Simulation summary

cubic NaF (sodium fluoride) in Pm-3m; r2SCAN; calculated smallest direct gap 7.389 eV [measured: NaF (NaCl structure, Fm-3m): band gap = 11.6 eV]
orthorhombic Ca3Fe2O5 in Immm; PBE+U; lattice constant a 3.276 Å; cell length b 3.908 Å; unit-cell parameter c 20.51 Å